Y8As4S3 [C2/m], (20-1) face; DFT-PBEsol; specific surface energy: 0.8 J m⁻²
Na2AsS3 [C2/m]; DFT-HSE06; computed direct band gap: 3.32 eV; computed band gap with SOC: 3.08 eV; density ρ: 2.46 g/cm3; formation energy ΔEcp relative to the most competing phases: 9 meV/atom
iron cobalt boride (Fe2CoB2) [Cmmm]; DFT-r2SCAN; ΔHf: -0.2 eV per atom
Sr2SiS4 [P21/m]; DFT-r2SCAN; net magnetization: 0.0 μB/atom